DFT results

Within r2SCAN with HSE06 band edges, a B-for-Si substitution in 8H-carborundum (2b site at fractional coordinates 1/3, 2/3, 0.75, optimal growth conditions for forming this defect) (remark: further charges may be stable) is found to have a defect formation enthalpy with the Fermi energy at midgap of 1.63 eV.
A N-for-O substitution in antimony orthophosphate (SbPO4) (space group P2_1/m) (Wyck. 2e, frac. coords [0.83, 0.25, 0.33]) was studied in r2SCAN+rVV10 with HSE06 band edges, where its no. of unpaired electrons for defect charge +1 equals 0.00, its no. of unpaired electrons for defect charge 0 equals 1 and its no. of unpaired electrons for defect charge -1 equals 0.00.